Simulation summary

Compound & Case & Functional & Remark & +4/-1 trap level above the valence band edge of amorphous In$_2$O$_3$ [eV] & -1/-2 trap level above the valence band edge of amorphous In$_2$O$_3$ [eV] \\
\hline
In vacancy with added H near the amorphous HfO$_2$/amorphous In$_2$O$_3$ interface & z = 3.0 Å into amorphous In$_2$O$_3$, with z = 0 at interface 1 & HSE & one site in one model; the glass itself may hold the carrier; includes a wider rearrangement of the stack; this method missed its lab check & 1.07 & 1.26 \\